Calculated properties

According to PBE+D3(BJ), AlBNSb (P-6m2) has a bulk modulus B of 75 GPa. At the HSE06@PBE level, ordered Mg0.8Cd0.2O (Immm) (at a pressure of 8 GPa) shows a calculated lowest direct bandgap of 4.786 eV.